When the reaction O-InMe2* + glycol → O-InMe(OCH2CH2OH)* + CH4 (co-reactant's ligand exchange; following O-H* + InMe3 → O-InMe2* + CH4; the grafted In is bonded to one O and one OH of the surface) on (101) surface of α-cristobalite SiO₂ with 4.9 Q³ silanols per nm² (1.63 nm² surface cell) is calculated with HSE06-D3(BJ)//r2SCAN+rVV10, the E_LUMO of the reacted slab vs. vacuum (any gas-phase product removed) is -1.45 eV.